With BEEF-vdW, we obtain for neutral Fe(Nb) in NbFe2Pd in P4/mmm, tetragonal (32-atom cell, from the pure elements) (remark: doubtful: it includes the strain energy of another functional's geometry) a defect formation energy of 0.68 eV.
With LDA, we obtain for the (11-20) surface of MgTi3O6 in R-3 (10.3 Å film) a conduction band minimum below the vacuum level of 4.15 eV.